{"formula": "SrCu2Al3", "sg": "P6/mmm, hexagonal", "case": "(20-21) slab", "xc": "r²SCAN", "surface energy [J/m²]": 1.20}
{"formula": "MgZnSi2O6", "sg": "R3, rhombohedral", "case": "(01-15) slab", "xc": "r²SCAN", "remark": "may be polar", "surface energy [J/m²]": 1.52}
{"formula": "Ti4O5", "sg": "I4/m, tetragonal", "case": "(001) slab", "xc": "r²SCAN", "surface energy [J/m²]": 1.10}
{"formula": "YAg4Sn3Te8", "sg": "R-3m, rhombohedral", "case": "(01-12) slab", "xc": "r²SCAN", "surface energy [J/m²]": 0.31}